DFT results

DFT (r2SCAN) run on tetragonal W2N (I4_1/amd, #141), Pd_i defect finished: Bader charge on Pd = -0.89 e, atomic magnetic moment of palladium = 0 μB, trace of the relaxation volume tensor = 22.9 Å^3, shortest Pd-W interatomic distance = 2.33 angstrom, shortest Pd-N interatomic distance = 2.81 angstrom